Calculated properties

| crystal | system | functional | remark | Ge 3d5/2 binding energy (referenced to the vacuum level of the adsorbate-free surface, calibrated to one measured line) [eV] | Ge 3d5/2 chemical shift referenced to the substrate's own Ge 3d5/2 line [eV] |
|---|---|---|---|---|---|
| bare Si0.5Ge0.5(100) slab with surface dimers buckled in a p(2 × 2) pattern | surface Ge atom (bonded to 3 Si, and to Ta of the adsorbate; 0.4 Å below the adsorbate-free surface's top heavy atom) beside intact adsorbed TaCl5, coverage 0.82 per nm² | HSE06 ΔSCF on r2SCAN+rVV10 geometries | its lab check passed, but had no case like this; one random arrangement of the alloy; partly dissociated, with a bond stretched by over 18%; a 3p hole stands in for the 3d one | 33.77 | -0.17 |
| p(2×2) asymmetric-dimer reconstruction of clean Ge(100) | surface Ge atom (bonded to 3 Ge, and to Br of the adsorbate; 0.5 Å below the adsorbate-free surface's top heavy atom; one of 2 alike) beside reacted Br2 (split into 2 × Br (on Ge)), coverage 0.78 per nm² | PBEsol ΔSCF on r2SCAN+rVV10 geometries | its lab check passed, but had no case like this; a 3p hole stands in for the 3d one; other products may be lower | 34.18 | 0.35 |